Relaxed structures from a DFT study of an O vacancy near the interface of Al2SiO5 on GaN(0001)

They can include metastable forms and reference structures, such as a clean host or a free molecule. Learned potentials proposed many of the starting structures, and made any amorphous part.

A periodic cell (Al30Ga75H4N75O75Si15, charge +2), relaxed in r2SCAN:
274
Lattice="11.4785 0 0 -0.4415 11.47 0 0.5053 -0.5656 23.5528" pbc="T T T"
N 3.605 0.895 0.039
N 0.506 1.643 0.041
N 0.989 10.114 0.049
N 2.75 3.94 0.075
N 8.105 5.541 0.06
N 10.289 7.842 0.058
N 7.242 8.598 0.055
N 9.382 10.867 0.061
Ga 8.463 0.73 0.46
Ga 5.395 1.489 0.509
Ga 7.601 3.718 0.53
Ga 10.724 2.978 0.641
Ga 4.564 4.478 0.563
Ga 1.465 5.276 0.63
Ga 9.897 5.999 0.612
Ga 6.722 6.809 0.629
Ga 3.654 7.481 0.578
Ga 5.849 9.813 0.593
Ga 2.819 10.528 0.611
Ga 2.27 2.177 0.681
Ga 0.599 8.304 0.668
Ga 8.945 9.078 0.723
Ga -0.327 11.373 0.712
N 8.484 0.682 2.464
N 5.413 1.439 2.495
N 7.619 3.732 2.512
N 2.317 2.182 2.615
N 10.715 2.967 2.592
N 4.543 4.484 2.553
N 1.455 5.279 2.586
N 9.846 6.029 2.571
N 6.745 6.798 2.589
N 3.64 7.537 2.567
N 0.579 8.315 2.605
N 8.962 9.091 2.644
N 5.859 9.865 2.554
N 2.772 10.601 2.573
N -0.33 11.368 2.635
Ga 6.734 0.177 3.165
Ga 3.662 0.912 3.197
Ga 0.552 1.69 3.239
Ga 8.931 2.458 3.16
Ga 5.86 3.219 3.169
Ga 2.782 3.986 3.188
Ga 11.167 4.757 3.205
Ga 8.067 5.514 3.179
Ga 4.974 6.27 3.186
Ga 1.904 7.046 3.247
Ga 10.288 7.805 3.236
Ga 7.172 8.58 3.211
Ga 4.095 9.322 3.193
Ga 1.016 10.102 3.237
Ga 9.363 10.894 3.213
N 6.738 0.168 5.142
N 8.943 2.459 5.133
N 5.855 3.227 5.148
N 8.065 5.522 5.15
N 3.652 0.921 5.169
N 0.563 1.69 5.192
N 2.771 3.991 5.162
N 11.166 4.759 5.16
N 4.972 6.292 5.159
N 1.894 7.059 5.204
N 10.283 7.819 5.194
N 7.17 8.584 5.172
N 4.089 9.342 5.171
N 1.009 10.112 5.195
N 9.383 10.886 5.17
Ga 11.595 -0.093 5.811
Ga 8.498 0.683 5.781
Ga 5.415 1.442 5.77
Ga 2.334 2.21 5.791
Ga 10.713 2.975 5.765
Ga 7.625 3.738 5.763
Ga 4.532 4.517 5.778
Ga 1.451 5.268 5.792
Ga 9.833 6.023 5.779
Ga 6.734 6.795 5.786
Ga 3.666 7.564 5.824
Ga 0.571 8.334 5.827
Ga 8.935 9.095 5.785
Ga 5.847 9.853 5.801
Ga 2.774 10.61 5.822
N 8.506 0.679 7.745
N 5.405 1.446 7.741
N 10.73 2.981 7.725
N 7.629 3.74 7.742
N 9.837 6.017 7.739
N 8.929 9.095 7.744
N 11.598 -0.093 7.789
N 2.331 2.221 7.773
N 4.527 4.541 7.755
N 1.452 5.282 7.754
N 6.732 6.801 7.76
N 3.667 7.574 7.803
N 0.573 8.352 7.799
N 5.838 9.848 7.779
N 2.765 10.617 7.815
Ga 6.734 0.166 8.347
Ga 8.979 2.465 8.327
Ga 5.839 3.247 8.306
Ga 8.064 5.542 8.349
Ga 10.259 7.816 8.333
Ga 3.645 0.939 8.379
Ga 0.552 1.704 8.367
Ga 2.77 4.019 8.374
Ga 11.175 4.755 8.361
Ga 4.986 6.31 8.448
Ga 1.899 7.06 8.402
Ga 7.176 8.577 8.408
Ga 9.38 10.862 8.387
Ga 4.086 9.343 8.471
Ga 1.002 10.131 8.456
N 6.723 0.18 10.306
N 0.549 1.71 10.332
N 9.006 2.472 10.298
N 5.826 3.259 10.268
N 11.205 4.748 10.338
N 8.068 5.534 10.336
N 10.252 7.796 10.255
N 3.637 0.964 10.386
N 2.771 4.036 10.368
N 1.892 7.07 10.355
N 7.17 8.57 10.373
N 9.362 10.865 10.357
N 4.995 6.316 10.467
N 4.069 9.352 10.489
N 0.998 10.161 10.532
Ga 7.622 3.714 10.729
Ga 5.43 1.471 10.837
Ga 8.486 0.697 10.862
Ga 2.285 2.259 10.892
Ga 9.867 6.029 10.862
Ga 0.515 8.308 10.907
Ga 11.523 -0.034 11.021
Ga 10.746 2.985 11.001
Ga 4.537 4.527 10.963
Ga 1.462 5.315 10.977
Ga 8.954 9.048 11.023
Ga 5.878 9.864 11.014
Ga 6.772 6.816 11.057
Ga 2.802 10.668 11.06
Ga 3.617 7.556 11.163
H 9.097 8.919 12.538
O 7.554 3.599 12.62
O 8.312 0.96 12.736
O 5.45 1.741 12.744
O 9.809 5.445 12.705
O 0.192 7.879 12.655
O 11.147 0.433 12.831
O 2.282 2.213 12.805
O 5.921 9.967 12.803
O 11.149 3.085 12.906
O 4.357 4.36 12.87
O 3.367 7.25 12.93
O 1.335 5.287 12.981
O 7.176 6.493 12.951
O 3.661 -0.171 13.117
Al 8.176 5.075 13.226
Al 3.837 1.575 13.42
Al 7.082 2.061 13.376
Al 11.214 4.741 13.514
Al 9.576 0.167 13.708
Al 0.665 1.743 13.719
Al 2.157 6.598 13.911
O 1.814 9.369 13.92
Si 0.372 8.637 14.041
Si 3.612 4.189 14.208
O 8.186 10.187 14.187
Si 6.528 9.888 14.269
Si 2.435 10.723 14.44
Al 7.494 7.148 14.614
O 10.786 9.654 14.595
O 1.763 0.435 14.662
O 3.757 2.749 14.921
O 6.384 8.413 14.925
O 7.116 2.388 15.027
O 8.156 5.223 14.993
O 0.856 7.338 14.989
O 3.048 5.374 15.118
O 9.053 7.651 15.057
O 9.893 0.88 15.204
O 5.927 11.029 15.222
O 10.929 5.147 15.255
O 0.536 2.351 15.432
Al 9.265 9.312 15.353
O 3.334 10.591 15.794
Si 9.424 4.914 15.986
Al 0.944 0.806 16.306
Si 6.655 2.395 16.543
O 9.657 3.389 16.485
Al 11.401 6.725 16.502
Al 9.429 1.595 16.667
O 0.722 10.569 16.746
Al 5.59 -0.329 16.75
O 5.234 1.55 16.793
O 8.934 10.129 16.817
Al 3.473 2.485 16.942
Al 11.663 3.253 17.04
O 1.935 3.626 17.008
O 6.677 3.871 17.134
Al 2.857 5.14 17.144
O 9.629 6.105 17.069
O 2.513 1.052 17.278
O 1.458 6.291 17.331
O 11.033 8.224 17.326
O 7.764 1.471 17.375
Al 2.511 10.744 17.42
O 11.076 1.372 17.604
O 4.159 3.938 17.726
O 3.87 6.634 17.681
O 6.702 6.75 17.696
Si 0.254 9.513 17.907
O 6.459 10.194 17.886
O 1.891 9.133 18.215
Si 8.094 9.937 18.161
O 4.092 10.805 18.2
Al 8.39 6.728 18.346
Al 2.37 7.423 18.43
O 11.165 4.102 18.511
Si 5.318 6.898 18.523
Al 5.735 4.067 18.602
O 8.385 8.464 18.78
O 8.974 -0.121 18.988
O 11.09 10.392 19.055
Al 10.641 0.403 19.199
O 4.923 8.302 19.234
Al 7.695 1.478 19.349
O 9.231 2.479 19.3
O 8.791 5.247 19.288
Al 5.282 10.086 19.309
Si 9.831 4.025 19.42
O 5.426 5.572 19.525
O 6.39 2.746 19.557
O 2.095 6.857 19.974
O 6.702 0.121 20.095
O 10.799 0.975 20.905
O 10.349 3.775 21.033
O 5.206 9.933 21.171
O 1.845 -0.423 21.278
O 7.803 1.922 21.292
O 1.529 2.548 21.303
O 4.695 2.681 21.309
O 2.338 4.73 21.341
O 9.374 7.312 21.285
O 6.348 7.452 21.346
O 7.885 9.836 21.295
Si 6.353 2.89 21.409
O 0.178 8.676 21.419
O 2.85 8.8 21.426
Al 9.553 2.173 21.511
O 6.774 4.447 21.455
Al 5.702 5.815 21.515
O 0.322 6.047 21.477
Si 2.424 6.374 21.483
O 4.074 6.598 21.495
Si 6.603 10.768 21.524
Al 0.544 4.234 21.633
Al 4.592 8.338 21.626
Al 0.936 0.968 21.723
Al 7.904 8.134 21.712
Al 3.134 3.216 21.77
Si 1.506 9.542 21.832
Si 10.864 7.318 21.851
H 4.059 0.32 22.571
H 8.551 5.003 22.592
H 9.92 10.221 22.594
N 7.152 -0.37 23.283
N 9.511 1.947 23.413
N 6.365 2.652 23.373
N 2.337 6.503 23.392
N 11.717 4.156 23.524
N 5.509 5.685 23.531
N 4.628 8.688 23.55

A periodic cell (Al30Ga75H4N75O75Si15, charge +2), relaxed in r2SCAN:
274
Lattice="11.4785 0 0 -0.4415 11.47 0 0.5053 -0.5656 23.5528" pbc="T T T"
N 3.576 0.913 0.031
N 7.227 8.6 0.046
N 0.978 10.121 0.033
N 0.461 1.65 0.064
N 2.692 3.948 0.081
N 8.067 5.536 0.071
N 10.27 7.828 0.05
N 9.37 10.86 0.081
Ga 8.44 0.696 0.517
Ga 5.375 1.481 0.487
Ga 3.624 7.522 0.531
Ga 7.56 3.728 0.57
Ga 4.506 4.499 0.57
Ga 1.407 5.283 0.617
Ga 9.867 5.993 0.612
Ga 6.69 6.817 0.625
Ga 0.574 8.316 0.649
Ga 5.832 9.821 0.562
Ga 2.8 10.546 0.595
Ga 2.238 2.182 0.697
Ga 10.689 2.988 0.671
Ga 8.932 9.067 0.724
Ga -0.34 11.366 0.727
N 8.466 0.682 2.497
N 5.396 1.443 2.475
N 7.595 3.736 2.533
N 4.512 4.489 2.548
N 3.615 7.56 2.532
N 5.843 9.883 2.531
N 2.292 2.189 2.625
N 10.69 2.975 2.613
N 1.423 5.289 2.576
N 9.826 6.035 2.572
N 6.724 6.809 2.583
N 0.559 8.334 2.588
N 8.947 9.1 2.644
N 2.752 10.619 2.561
N -0.347 11.377 2.648
Ga 6.709 0.188 3.181
Ga 3.647 0.925 3.204
Ga 8.91 2.463 3.192
Ga 5.829 3.22 3.174
Ga 2.749 3.996 3.196
Ga 11.144 4.765 3.223
Ga 8.047 5.525 3.185
Ga 4.945 6.283 3.162
Ga 1.879 7.059 3.224
Ga 10.275 7.815 3.231
Ga 7.155 8.596 3.203
Ga 4.076 9.343 3.178
Ga 1.002 10.114 3.247
Ga 9.351 10.898 3.24
Ga 0.531 1.698 3.266
N 5.838 3.225 5.144
N 8.056 5.531 5.148
N 4.951 6.294 5.128
N 6.723 0.196 5.152
N 3.643 0.943 5.176
N 0.548 1.707 5.217
N 8.934 2.468 5.161
N 2.747 3.996 5.167
N 11.149 4.766 5.177
N 1.869 7.071 5.178
N 10.278 7.841 5.185
N 7.165 8.609 5.164
N 4.077 9.371 5.153
N 0.995 10.136 5.208
N 9.372 10.91 5.196
Ga 6.714 6.81 5.748
Ga 8.48 0.698 5.822
Ga 5.397 1.455 5.818
Ga 2.321 2.215 5.826
Ga 10.7 2.985 5.81
Ga 7.602 3.744 5.771
Ga 4.518 4.513 5.769
Ga 1.438 5.284 5.799
Ga 9.826 6.05 5.776
Ga 3.647 7.58 5.769
Ga 0.565 8.353 5.832
Ga 8.938 9.114 5.793
Ga 5.838 9.883 5.792
Ga 2.763 10.639 5.84
Ga 11.583 -0.069 5.853
N 7.609 3.749 7.736
N 4.519 4.516 7.732
N 9.843 6.067 7.729
N 6.714 6.817 7.706
N 3.654 7.592 7.716
N 11.587 -0.051 7.838
N 8.488 0.704 7.798
N 5.392 1.458 7.8
N 2.322 2.216 7.813
N 10.719 2.994 7.782
N 1.443 5.302 7.762
N 0.587 8.381 7.802
N 8.957 9.127 7.756
N 5.846 9.892 7.762
N 2.761 10.654 7.832
Ga 8.062 5.557 8.283
Ga 4.943 6.305 8.348
Ga 7.183 8.597 8.328
Ga 6.72 0.195 8.426
Ga 8.948 2.499 8.381
Ga 5.836 3.254 8.383
Ga 2.761 4.02 8.382
Ga 11.155 4.791 8.369
Ga 1.92 7.086 8.383
Ga 10.289 7.852 8.365
Ga 4.087 9.346 8.399
Ga 9.372 10.901 8.438
Ga 3.642 0.959 8.489
Ga 0.558 1.734 8.461
Ga 0.998 10.165 8.486
N 8.082 5.586 10.22
N 5.838 3.263 10.346
N 2.748 4.046 10.341
N 11.156 4.814 10.343
N 4.925 6.299 10.304
N 1.961 7.098 10.345
N 10.329 7.861 10.319
N 7.194 8.575 10.271
N 6.716 0.192 10.437
N 8.957 2.531 10.352
N 4.106 9.326 10.356
N 9.353 10.919 10.431
N 3.629 0.975 10.54
N 0.562 1.767 10.488
N 0.988 10.204 10.522
Ga 7.612 3.846 10.84
Ga 6.709 6.784 10.801
Ga 1.446 5.341 10.911
Ga 9.813 6.104 10.867
Ga 0.613 8.346 10.939
Ga 5.877 9.825 10.887
Ga 8.486 0.763 10.974
Ga 10.692 3.065 11.012
Ga 4.522 4.54 10.992
Ga 8.944 9.073 10.992
Ga 11.522 -0.005 11.109
Ga 5.409 1.504 11.08
Ga 2.335 2.329 11.056
Ga 3.7 7.572 11.107
Ga 2.826 10.593 11.108
H 8.983 8.851 12.5
O 6.52 6.373 12.611
O 7.64 3.994 12.691
O 9.7 5.873 12.743
O 1.077 8.1 12.726
O 4.183 4.394 12.793
O 1.238 5.517 12.82
O 6.019 9.348 12.754
O 3.34 10.118 12.821
O 8.418 1.173 12.861
O 5.699 1.728 12.917
O 10.951 3.301 12.945
O 11.113 0.512 12.976
O 2.111 2.781 13.047
O 3.905 7.301 13.119
Al 7.288 2.449 13.385
Al 11.103 5.018 13.417
Al 8.015 5.696 13.529
Al 0.527 1.997 13.62
Al 5.827 7.643 13.654
Al 2.319 6.644 13.79
Si 3.196 3.825 13.894
Al 9.543 0.322 13.954
Si 0.541 8.706 14.128
Si 6.434 10.105 14.138
O 8.061 10.256 14.079
O 1.197 10.172 14.289
Si 2.787 10.568 14.252
O 3.5 0.643 14.422
O 7.745 7.354 14.352
O 10.469 8.637 14.377
Al 5.05 1.453 14.641
Al 8.799 8.667 14.803
O 2.774 5.165 14.888
O 6.113 -0.186 14.951
O 6.791 2.382 15.027
O 3.919 2.951 15.043
O 8.489 4.723 14.952
O 1.245 7.506 15.059
O 5.84 8.878 15.116
O 11.094 5.301 15.197
O 0.723 1.738 15.266
O 9.592 0.892 15.537
O 3.406 9.936 15.693
Si 9.662 4.82 15.986
Al 0.104 6.734 16.405
O 8.799 9.321 16.369
Al 5.193 10.108 16.388
Al 1.004 0.737 16.582
O 5.128 1.648 16.642
Si 6.562 2.452 16.619
O 10.067 3.402 16.724
Al 3.459 2.44 16.811
O 0.739 10.487 16.774
O 1.813 3.463 16.925
Al 2.82 5.029 16.856
O 9.675 6.15 16.941
Al 9.417 1.467 17.135
O 2.661 0.89 17.249
O 6.609 3.918 17.216
O 1.505 6.14 17.328
Al 2.66 10.571 17.263
O 11.2 8.096 17.411
O 7.621 1.528 17.462
Al 11.695 3.218 17.559
O 3.922 6.63 17.578
O 4.004 3.92 17.717
O 6.734 6.759 17.735
O 6.599 9.927 17.658
Si 8.245 9.659 17.802
O 11.295 1.378 17.855
O 4.304 10.585 17.913
Si 0.404 9.396 17.953
O 2.038 9.044 18.173
O 9.323 -0.283 18.268
Al 8.447 6.684 18.25
Al 2.421 7.294 18.398
Si 5.328 6.886 18.491
Al 5.547 4.094 18.596
O 8.545 8.4 18.768
O 11.302 4.072 19.013
O 9.17 2.462 19.126
Al 5.477 10.048 19.145
O 8.812 5.221 19.233
O 4.969 8.293 19.221
O 11.252 10.218 19.152
Al 10.732 0.153 19.255
Al 7.515 1.689 19.344
Si 9.766 3.987 19.54
O 5.34 5.588 19.53
O 6.178 2.79 19.596
O 7.038 0.038 19.9
O 2.072 6.896 19.995
O 10.659 0.88 20.913
O 5.304 10.007 21.03
O 7.716 1.985 21.244
O 10.125 3.681 21.165
O 1.724 -0.401 21.289
O 1.413 2.542 21.296
O 2.312 4.704 21.308
O 9.357 7.272 21.289
O 6.335 7.491 21.334
O 2.891 8.988 21.347
O 8.003 9.828 21.293
O 4.611 2.598 21.396
O 0.238 5.982 21.433
O 0.209 8.616 21.43
Si 6.715 10.766 21.445
Si 6.242 2.924 21.489
O 6.683 4.468 21.46
Al 5.658 5.867 21.508
Si 2.416 6.335 21.466
O 4.042 6.666 21.492
Al 4.583 8.427 21.53
Al 9.449 2.077 21.635
Al 0.449 4.199 21.566
Al 7.912 8.119 21.703
Al 0.831 0.968 21.76
Al 3.047 3.185 21.787
Si 10.848 7.282 21.84
Si 1.493 9.562 21.809
H 4.027 0.349 22.563
H 8.528 4.984 22.602
H 9.886 10.22 22.614
N 7.163 -0.354 23.221
N 6.327 2.671 23.385
N 2.299 6.507 23.355
N 9.453 1.912 23.483
N 11.67 4.145 23.5
N 5.47 5.703 23.523
N 4.614 8.731 23.488

A periodic cell (Al30Ga75H4N75O75Si15, charge +1, net moment 1 μB), relaxed in r2SCAN:
274
Lattice="11.4785 0 0 -0.4415 11.47 0 0.5053 -0.5656 23.5528" pbc="T T T"
N 3.588 0.923 0.033
N 7.238 8.605 0.047
N 0.993 10.134 0.042
N 0.469 1.662 0.066
N 2.699 3.961 0.089
N 8.076 5.55 0.078
N 10.28 7.847 0.059
N 9.381 10.87 0.082
Ga 8.458 0.721 0.502
Ga 5.385 1.495 0.495
Ga 3.638 7.534 0.54
Ga 7.572 3.732 0.559
Ga 4.511 4.514 0.58
Ga 1.421 5.295 0.633
Ga 9.875 6.007 0.613
Ga 6.695 6.824 0.626
Ga 5.85 9.833 0.567
Ga 2.815 10.555 0.597
Ga 2.245 2.189 0.692
Ga 10.691 3.001 0.659
Ga 0.584 8.329 0.657
Ga 8.937 9.079 0.727
Ga -0.331 11.377 0.722
N 8.472 0.678 2.487
N 5.399 1.435 2.481
N 7.6 3.729 2.526
N 3.618 7.552 2.539
N 5.849 9.871 2.535
N 2.296 2.18 2.62
N 10.691 2.97 2.604
N 4.514 4.486 2.556
N 1.429 5.285 2.586
N 9.828 6.031 2.573
N 6.725 6.8 2.586
N 0.563 8.324 2.592
N 8.949 9.091 2.647
N 2.759 10.609 2.562
N -0.345 11.368 2.643
Ga 6.716 0.176 3.174
Ga 3.65 0.914 3.202
Ga 8.911 2.454 3.181
Ga 5.834 3.214 3.167
Ga 2.753 3.986 3.193
Ga 11.144 4.758 3.217
Ga 8.048 5.515 3.182
Ga 4.947 6.277 3.171
Ga 1.885 7.053 3.233
Ga 10.277 7.806 3.234
Ga 7.157 8.583 3.209
Ga 4.082 9.331 3.18
Ga 1.006 10.104 3.239
Ga 9.351 10.889 3.233
Ga 0.532 1.689 3.253
N 6.723 0.161 5.143
N 8.925 2.439 5.145
N 5.836 3.202 5.134
N 8.052 5.505 5.145
N 4.948 6.271 5.136
N 3.64 0.912 5.17
N 0.541 1.678 5.202
N 2.744 3.97 5.157
N 11.144 4.742 5.167
N 1.869 7.047 5.184
N 10.273 7.812 5.186
N 7.159 8.577 5.168
N 4.077 9.335 5.151
N 0.993 10.103 5.193
N 9.364 10.877 5.186
Ga 11.579 -0.108 5.831
Ga 8.476 0.669 5.812
Ga 5.401 1.427 5.798
Ga 2.315 2.189 5.808
Ga 10.689 2.959 5.787
Ga 7.601 3.717 5.764
Ga 4.513 4.485 5.763
Ga 1.434 5.255 5.791
Ga 9.821 6.02 5.778
Ga 6.711 6.779 5.761
Ga 3.644 7.552 5.79
Ga 0.559 8.325 5.833
Ga 8.93 9.081 5.796
Ga 5.832 9.848 5.797
Ga 2.759 10.598 5.825
N 10.695 2.954 7.745
N 7.604 3.707 7.725
N 4.505 4.473 7.721
N 1.436 5.253 7.745
N 9.833 6.018 7.73
N 6.706 6.765 7.718
N 3.643 7.544 7.742
N 11.574 -0.12 7.802
N 8.477 0.657 7.781
N 5.399 1.415 7.767
N 2.308 2.174 7.783
N 0.571 8.336 7.797
N 8.938 9.071 7.755
N 5.83 9.836 7.765
N 2.753 10.586 7.801
Ga 8.055 5.504 8.299
Ga 7.165 8.546 8.35
Ga 6.712 0.136 8.413
Ga 3.64 0.894 8.415
Ga 0.523 1.674 8.391
Ga 8.936 2.45 8.375
Ga 5.829 3.216 8.358
Ga 2.749 3.976 8.376
Ga 11.154 4.737 8.357
Ga 4.935 6.25 8.366
Ga 1.892 7.033 8.389
Ga 10.278 7.802 8.37
Ga 4.075 9.299 8.438
Ga 9.357 10.847 8.419
Ga 0.996 10.116 8.483
N 8.075 5.51 10.241
N 8.946 2.465 10.344
N 5.826 3.222 10.312
N 2.734 3.973 10.347
N 11.166 4.736 10.317
N 4.918 6.22 10.325
N 1.904 7.026 10.334
N 10.314 7.79 10.321
N 7.168 8.506 10.291
N 6.698 0.118 10.412
N 3.636 0.886 10.39
N 0.497 1.672 10.361
N 4.081 9.264 10.406
N 9.319 10.846 10.393
N 0.992 10.15 10.525
Ga 6.697 6.712 10.82
Ga 2.28 2.177 10.876
Ga 7.603 3.761 10.867
Ga 9.829 6.016 10.856
Ga 8.46 0.695 10.965
Ga 5.389 1.438 10.952
Ga 10.7 2.987 10.979
Ga 4.495 4.466 11.001
Ga 1.437 5.269 10.955
Ga 0.593 8.296 10.953
Ga 8.927 9.01 10.991
Ga 5.859 9.76 10.972
Ga 11.487 -0.079 11.059
Ga 3.644 7.485 11.105
Ga 2.836 10.569 11.141
H 9.033 8.822 12.493
O 2.215 2.075 12.74
O 7.569 3.842 12.719
O 9.748 5.658 12.707
O 6.601 6.287 12.66
O 8.278 1.065 12.83
O 5.433 1.805 12.809
O 1.022 8.149 12.769
O 6.104 9.303 12.797
O 11.048 0.407 12.904
O 11.09 3.176 12.89
O 4.115 4.139 12.869
O 1.209 5.463 12.871
O 3.639 7.116 12.926
O 3.486 10.499 12.895
Al 7.08 2.279 13.416
Al 0.601 1.793 13.516
Al 11.141 4.86 13.467
Al 8.107 5.51 13.497
Al 3.836 2.228 13.596
Al 6.398 7.639 13.749
Al 2.159 6.716 13.771
Al 9.486 0.26 13.901
O 8.09 10.198 14.087
Si 0.583 8.85 14.172
O 8.101 7.28 14.262
Si 6.442 10.021 14.284
O 1.4 10.223 14.346
Si 4.249 4.752 14.393
O 10.523 9.011 14.408
Si 2.929 10.818 14.374
O 3.434 0.913 14.663
Al 8.89 8.737 14.843
O 6.294 -0.179 15.002
O 8.526 4.704 14.99
O 7.106 2.44 15.083
O 4.037 3.264 15.117
O 3.012 5.591 15.103
O 1.135 7.566 15.092
O 6.05 8.677 15.105
O 0.767 1.74 15.188
O 11.112 5.279 15.232
O 9.683 0.834 15.476
O 3.553 10.291 15.85
Si 9.681 4.833 16.026
O 8.717 9.276 16.436
Al 0.078 6.778 16.458
Al 5.588 -0.323 16.629
Al 1.04 0.824 16.565
Si 6.633 2.481 16.57
O 5.267 1.557 16.809
Al 3.569 2.435 16.757
O 10.059 3.418 16.791
O 0.759 10.572 16.816
O 1.779 3.553 16.905
Al 9.463 1.457 17.027
Al 2.796 5.087 16.987
O 9.69 6.189 16.959
O 6.538 3.943 17.187
O 2.656 0.996 17.313
O 1.463 6.21 17.411
O 11.158 8.175 17.426
Al 2.655 10.664 17.399
O 7.726 1.641 17.511
Al 11.701 3.283 17.616
O 3.889 6.627 17.687
O 6.722 6.778 17.736
O 6.537 10.209 17.689
O 11.295 1.438 17.844
O 3.981 3.902 17.77
Si 8.15 9.758 17.819
Si 0.389 9.462 17.963
O 9.348 -0.221 18.235
O 2.023 9.094 18.201
O 4.215 10.85 18.206
Al 8.426 6.775 18.259
Si 5.329 6.922 18.512
Al 2.411 7.359 18.452
Al 5.542 4.104 18.608
O 8.401 8.501 18.822
O 11.307 4.133 19.076
Al 10.738 0.215 19.241
O 4.984 8.341 19.232
Al 5.456 10.097 19.193
O 11.252 10.273 19.179
O 8.828 5.32 19.259
Al 7.544 1.741 19.379
O 9.176 2.548 19.356
O 6.205 2.835 19.626
Si 9.77 4.09 19.619
O 5.369 5.611 19.551
O 7.097 0.086 19.958
O 2.068 6.964 20.048
O 10.682 0.925 20.905
O 5.349 10.033 21.069
O 10.142 3.798 21.245
O 1.743 -0.37 21.304
O 7.69 2.005 21.316
O 1.42 2.573 21.312
O 2.333 4.732 21.313
O 9.385 7.309 21.286
O 6.351 7.511 21.34
O 8.045 9.861 21.347
O 4.62 2.628 21.408
O 0.229 8.65 21.442
O 2.926 9.047 21.362
Si 6.25 2.95 21.509
O 6.702 4.494 21.494
Al 5.668 5.887 21.503
O 0.275 6.021 21.465
Si 2.425 6.361 21.494
O 4.053 6.697 21.503
Al 4.608 8.454 21.542
Si 6.755 10.802 21.475
Al 9.45 2.147 21.566
Al 0.468 4.235 21.589
Al 7.93 8.144 21.699
Al 0.835 0.995 21.761
Al 3.056 3.208 21.794
Si 1.516 9.594 21.817
Si 10.87 7.316 21.852
H 4.041 0.354 22.564
H 8.538 4.997 22.61
H 9.892 10.225 22.616
N 7.179 -0.338 23.251
N 9.469 1.934 23.446
N 6.322 2.691 23.412
N 2.315 6.522 23.372
N 11.691 4.167 23.52
N 5.474 5.717 23.53
N 4.63 8.742 23.501
